Within r2SCAN+rVV10, a free-standing (010) film of 5 cation layers cut from θ (C2/m) Al2O3 (indexed on a 11.8 × 2.9 × 5.6 Å cell, bare) (remark: not checked against measurements; it may have no barrier to the lower form; only metastable) is found to have a surface stress along the cell's 5.61 Å edge (positive if tensile) of -1.38 N/m, a surface stress perpendicular to the cell's 5.61 Å edge (positive if tensile) of 0.82 N/m and a magnitude of the shear surface stress along the cell's 5.61 Å edge of 0.12 N/m.